DFT results

We ran rSCAN on RuHfCaSrO₆ (I4̄, tetragonal) (remark: doubtful: it includes the strain energy of another functional's geometry) and found that its ΔH_mix relative to Sr₂HfRuO₆ (I4/m) and Ca₂HfRuO₆ (I4/m) is 5.669 meV atom⁻¹.